Q: What does r2SCAN meta-GGA give for LuVO<sub>3</sub> [Cc, no. 9] (remark: the magnetic order is undecided)?
A: The net spin moment is 0.40 Bohr magnetons per atom.

Q: What does r2SCAN meta-GGA give for Rb3Ag2O4 [Cmcm]?
A: The net spin moment is 0.00 Bohr magnetons per atom.

Q: What does r2SCAN meta-GGA give for cubic perovskite YPd<sub>3</sub>B?
A: The enthalpy of formation is -0.63 eV atom⁻¹.

Task: estimate the r2SCAN+rVV10 result for K<sub>2</sub>S<sub>2</sub>O<sub>5</sub> [P2<sub>1</sub>/m, no. 11].
Answer: bulk modulus K 26 GPa

Q: What does HSEsol give for BaAg2Se2 [I4/mmm]?
A: The volume per atom is 24.1 Å3/atom.

Q: What does r2SCAN+rVV10 give for Li<sub>4</sub>LaGe<sub>2</sub> [R-3m, no. 166]?
A: The volume per atom is 19.4 Å3/atom.

Task: estimate the DFT (PBE) result for TaRu<sub>3</sub>Si [Cmcm, no. 63].
Answer: G 55 GPa and elastic modulus (E) 153 GPa

Q: What does r2SCAN+rVV10 give for SrCr<sub>2</sub>O<sub>3</sub> [Cmmm, no. 65]?
A: The net spin moment is 0.00 Bohr magnetons per atom.

Task: estimate the r2SCAN fit to orders result for SrCrSb [P4/nmm, no. 129] (transition: Néel).
Answer: MFA antiferromagnetic transition temperature T_N by energy-mapping analysis 1349 K, Weiss temperature θ from a fit to spin-configuration energies -1335 K, spin-wave bandwidth (total-energy mapping method) 148 meV and spin-wave velocity (total-energy mapping) 43.3 km s⁻¹

Task: estimate the r2SCAN meta-GGA result for ScSn<sub>2</sub> [I4<sub>1</sub>/amd, no. 141].
Answer: enthalpy of formation -0.47 eV atom⁻¹

Task: estimate the r2SCAN meta-GGA result for CaVSbO<sub>6</sub> [P3, no. 143].
Answer: net spin moment 0.00 Bohr magnetons per atom

Task: estimate the r2SCAN+rVV10 result for caesium magnesium bromide [Pm-3m].
Answer: net spin moment 0.00 Bohr magnetons per atom